Calculated properties

With r2SCAN+rVV10, we obtain for a (11-22)-oriented La5Pb3 surface (space group P6_3/mcm) a surface energy σ of 0.9 J m-2.
Calculations on a (33-1)-oriented HgZn2Te3 surface (space group Cc) with r²SCAN yield a surface energy σ of 0.3 J m-2.
Calculations on the (211) surface of Nb (space group Pm-3n) with r²SCAN yield a surface energy σ of 2.2 J m-2. In experiments on Nb (Im-3m), the mean surface energy is 2.1 J/m² (high temperature, near melting point).
With PBEsol, we obtain for a (100)-oriented Ni5GeP surface (space group P4/mmm) (no spin) a surface energy σ of 2.0 J m-2.
With r²SCAN, we obtain for the (130) surface of ScGeSi (space group Cmcm) a surface energy σ of 1.2 J m-2.
With r²SCAN, we obtain for the (110) face of bismuth oxysulfide (Bi2O2S) (space group Pnnm) (remark: perhaps lowered by a distortion) a surface energy σ of 0.6 J m-2.
With r²SCAN, we obtain for a (101)-oriented NiPd3S4 surface (space group P4_2/m) (no spin) a surface energy σ of 0.9 J m-2.
Calculations on a (11-2)-oriented In5Bi2Te surface (space group Cm) with r2SCAN+rVV10 yield a surface energy σ of 0.5 J m-2.